Simulation summary

gaseous SO2I2 (name: diiododioxosulfur) was studied in binary-encounter-Bethe (BEB) theory on Hartree-Fock orbitals with an ωB97M-V threshold (remark: not checked against measurements), where its total EI cross section (100 eV) equals 13.3 Å², its total EI cross section (200 eV) equals 10.4 Å², its total EI cross section (500 eV) equals 6.07 Å² and its total EI cross section (1000 eV) equals 3.66 Å².
Within transition-state theory on rev-vdW-DF2//r2SCAN+rVV10, the reaction HfCl4 → HfCl3* + Cl* at a full inhibitor layer of trimethylamine (bound by NMe3 → C3H8N* + ½ H2; 3.2 per nm²), less one molecule per cell, on clean (0001) facet of Ru (10 Pa gas pressure, 1.57 nm² cell) (remark: not checked against measurements; with estimated vibrations) is found to have an Arrhenius activation energy of the reaction from the adsorbed state at 250 °C of 0.46 eV, a log10 of the first-order rate constant for reaction of the adsorbed species, in s⁻¹, at 250 °C of 8.7, a decadic logarithm of the reverse reaction rate constant, k in s⁻¹, at 250 °C of 10.0 and a log10(r_fwd / s⁻¹) per site at 250 °C, reverse reaction neglected of 4.1.
the isolated neutral Be–Ga diatomic system (lowest state found, head-on (180° c.m. scattering), c.m. energies) was studied in scalar-relativistic PBE0 (remark: not checked against measurements), where its minimum approach distance at an energy of 1 eV equals 1.753 angstrom, its minimum approach distance at an energy of 3 eV equals 1.537 angstrom, its minimum approach distance at an energy of 10 eV equals 1.256 angstrom, its minimum approach distance at an energy of 30 eV equals 0.965 angstrom, its minimum approach distance at an energy of 100 eV equals 0.692 angstrom and its minimum approach distance at an energy of 300 eV equals 0.4921 angstrom.
An F atom (bonded to Si of the surface) of reacted BF3 (split into BF2 (on Si) and F (on Si)) on bare NiSi(010), in the setting Pnma, whose b is the shortest axis (coverage 0.89 per nm²) was studied in PBEsol ΔSCF on r2SCAN+rVV10 geometries (remark: its lab check passed, but had no case like this; the thin slab distorts; the surface is metastable, as it has a lower form; other products may be lower), where its F 1s BE (vs. E_F, one-point calibration to experiment) equals 685.04 eV.
the aqueous [MoO2F3(H2O)]⁻ ion (geometry: distorted octahedral, multiplicity: 1) was studied in B3LYP-D4/C-PCM with no outer waters, where its shortest Mo–F bond distance equals 1.930 angstrom, its d_max(Mo–F) equals 1.995 angstrom, its shortest bond length from Mo to oxo equals 1.699 Å, its longest bond length from Mo to oxo equals 1.713 Å and its Mo–OH2 bond length equals 2.424 angstrom.
Within PBEsol, KTaO3 in its perovskite form (biaxially strained (001) film, ε = +3%, Amm2 structure, pseudocubic axes a_pc ≤ b_pc) (remark: not checked against measurements; the soft mode is very sensitive to the pseudopotentials) is found to have an ionic polarisation using formal charges of 26.3 μC cm⁻².
Within r2SCAN+rVV10, the reaction HfCl4 → HfCl3* + Cl* at a full inhibitor layer of methanesulfonic acid (bound by MeSO3H → CH3SO3* + ½ H2; 6.1 per nm²), less one molecule per cell, on clean (110) facet of W (1.48 nm² supercell) (remark: not checked against measurements; the inhibitors move aside, over an unknown barrier) is found to have a reaction energy with the products still adsorbed, referenced to the separated reactants of -1.42 eV.
Within PBE0-D3(BJ)/SMD//B3LYP-D4, the Si–O bond-breaking reaction of HF with the hafnium silicate cluster Si(OH)3-OHf(OH)3 in water (associative pathway, 3 additional explicit waters, etchant concentration 1 mol/L) (remark: this method missed its lab check; the metal has fewer neighbors than in many solids, so may react far more easily than its film; the metal may hold too few waters; forms with a further bridge, which can be much lower, were left out) is found to have a Gibbs energy of activation at 25 °C taken as the largest increase from the reactants or any preceding minimum of 61.9 kJ/mol and a log10 of the per-bond transition state theory rate in s⁻¹ at 25 °C in 1 M etchant of 2.0.
w-AlN:B with B at 4.17% of cation sites (+1% biaxially strained (0001) film, disorder represented by a single Al46B2N48 SQS, concerted polarization flip through the flat-layered hexagonal structure) was studied in r2SCAN (remark: not checked against measurements), where its ferroelectric switching barrier equals 362.4 meV per formula unit and its energy of the switched state relative to the initial state, with the dopant sites unchanged equals 0.0 meV per formula unit.
Within rev-vdW-DF2 with HSE06 band edges, In at the Ca position (In_{Ca}) in fluorite calcium fluoride (Δμ_i = 0 for all elements, relative to the elemental phases) (remark: not checked against measurements) is found to have an energy of defect formation with the Fermi level at the gap centre of 5.12 eV and a q minimizing the formation energy E_f(q) at E_F = E_g/2 above the VBM of 1 e.
Within harmonic transition-state theory on optB88-vdW//rev-vdW-DF2, the reaction TiBr* → Ti* + Br* on Si-terminated TiSi(210) (axes b < c < a) (remark: the same calculation in rev-vdW-DF2 missed its lab check on barriers) is found to have a log10(k_f/s⁻¹) at 200 °C of 0.9, a log10(k_f/s⁻¹) at 300 °C of 2.9, a log10(k_f/s⁻¹) at 400 °C of 4.3 and a log₁₀(k_−1/s⁻¹), reverse step, per site with θ = 1 for each reacting adsorbate, T = 300 °C of 11.7.
Within LAK ΔSCF on r2SCAN geometries, a Ga atom (with a share of the trapped electrons; neighbours O at 1.92, 1.97 and 1.98 Å; nearest metal Ga at 2.54 Å; 2.86 Å from the defect) at interstitial H (charge -1; as a hydroxyl; nearest metals Zn at 2.4 Å, Ga at 2.4 Å, Ga at 2.9 Å, Ga at 3.1 Å and Ga at 3.6 Å) in amorphous Ga-Zn oxide (Ga:Zn = 5:1) (remark: not checked against measurements; a learned potential made the glass; metals trap two of the electrons, and in HSE06 such forms are almost never as stable as charge +1; includes a lasting rearrangement of the glass; without the cell's charged background, about 0.2 eV higher per unit of positive charge) is found to have an E_B(Ga 2p) − ⟨E_B(Ga 2p, defect-free film)⟩ of -0.96 eV.
The reaction H* + H* → H2(g) (recombinative desorption) at two neighbouring top atoms (Ga-H and Ga-H) on H-covered GaN(0001), strained by +3.0% in its plane (H coverage of 3/4 monolayer, surface supercell of 1.11 nm²) was studied in rev-vdW-DF2//r2SCAN+rVV10 (remark: r2SCAN+rVV10 missed its lab check on barriers), where its activation energy equals 2.28 eV and its activation energy of the reverse reaction starting from the adsorbed products equals 0.28 eV.
Cl at the Se position (Cl_{Se}) in 3R-indium monoselenide (substitutional 3a site bonded to 3 In, mean bond length at the site 2.65 Å, atoms exchanged with the pure elemental phases) was studied in rev-vdW-DF2 with HSE06 band edges (remark: not checked against measurements), where its energy of defect formation with the Fermi level at the gap centre equals -0.21 eV and its q minimizing the formation energy E_f(q) at E_F = E_g/2 above the VBM equals 1 e.
Within optB86b-vdW on r2SCAN geometries, vacancy-assisted Ag migration in tetragonal dititanium nitride (P4_2/mnm, no. 136) (Ti-site substitutional–vacancy pair, vacancy also on the Ti site) (remark: not checked against measurements; activation energies built on it missed their lab check) is found to have a migration barrier E_m (∥ [001]) of 2.47 eV, an upper bound on the migration barrier for three-dimensional diffusion of 2.61 eV and a highest saddle-point energy for solute jumps, relative to the most stable solute–vacancy pair of 0.71 eV.
a wurtzite-phase Al0.67Sc0.33N(0001) layer between two aluminum (111) contacts held at the same potential (thickness 16 cation planes, cation-ordered alloy (zigzag chains of the less abundant cation), fcc-Al strained in plane to the ferroelectric, atomically sharp interfaces, monodomain) was studied in TASK on r2SCAN+rVV10 geometries (remark: the same calculation in r2SCAN+rVV10 missed its lab check; an electrode reconstructed; includes any change in the interface's bonding), where its n-type SBH difference between polarization states (away from minus toward the electrode) equals -0.25 eV.
Within PBE0-D3(BJ)//ωB97X-D3(BJ), the gas-phase dissociative electron attachment e⁻ + In(acac)3 → In(acac)2 + acac⁻ (acac: acetylacetonato) (remark: not checked against measurements) is found to have a 0 K thermochemical threshold energy of 1.04 eV.
Within RPBE//rev-vdW-DF2, the reaction cyclo[CH(O)CHCHCHCH]* → CHCHCHCHCHO* on Rh(111) (remark: not checked against measurements) is found to have a ΔE_rxn (species adsorbed separately) of -0.30 eV.
Within PBEsol, o-HfO2:Zr (Pca2₁, 50% of cations) with the dopants filling successive neighbouring cation planes stacked along [010] (homogeneous switching via polar/spacer layer exchange, stress-free Hf16Zr16O64 cell) (remark: the same calculation in r2SCAN+rVV10 missed its lab check; another path to the same state is lower; real films switch at far lower fields) is found to have an E_c (intrinsic, max. path slope, forward) of 17.0 MV/cm and an intrinsic coercive field from the maximum slope of the switching path, backward of 16.9 MV/cm.
The nearest metal to an H on metal at an O vacancy holding two H (charge +2) in non-crystalline InGaZnO4 was studied in LAK on r2SCAN geometries (remark: such values missed their lab check; a learned potential made the glass; some sites include a lasting rearrangement of the glass), where its highest gallium-71 quadrupolar coupling magnitude C_Q across 6 sites where the atom is gallium equals 23.4 MHz and its standard deviation (1σ) of the magnitude of the ⁷¹Ga quadrupolar coupling constant C_Q over 6 sites where that atom is Ga equals 5.0 MHz.
the aqueous cleavage of the Ga-P bond of Ga(OH)2(H2O)-PH2 (a cluster model of GaP) by OH⁻ (6 further explicit waters, etchant at 1 mol/L, an alternative to the lowest path found, hydrolysis) was studied in PBE0-D3(BJ)/SMD//B3LYP-D4 (remark: this method missed its lab check; the metal has fewer neighbors than in many solids, so may react far more easily than its film; the metal may hold too few waters; ωB97M-V's barriers on metals are below measured ones), where its Gibbs energy of activation at 25 °C taken as the largest increase from the reactants or any preceding minimum equals 98.0 kJ/mol.
the gas-phase reaction BiH2(OSiMe3) → BiH + SiMe3(OH) was studied in PBE0-D3(BJ), where its imaginary frequency of the transition state (absolute value) equals 1508 cm⁻¹, its R_TS(Bi-H) for bond breaking equals 1.867 angstrom, its R_TS(Bi-O) for bond breaking equals 2.257 angstrom and its interatomic distance between oxygen and hydrogen in the transition state, for the bond that forms equals 1.397 angstrom.
the gas-phase ion-pair formation e⁻ + AlCl2(NHMe) → AlCl2⁻ + NHMe⁺ (rearranged) + e⁻ was studied in B2GP-PLYP-D3(BJ)//ωB97X-D3(BJ) (remark: not checked against measurements), where its 0 K thermochemical threshold energy equals 7.96 eV.
H atom transfer from adsorbed Si3H8 to the Si-terminated (112) surface of tetragonal MoSi2, leaving SiH3SiH2SiH2* was studied in RPBE//rev-vdW-DF2 (remark: not checked against measurements), where its ΔE_rxn (species adsorbed separately) equals -1.14 eV.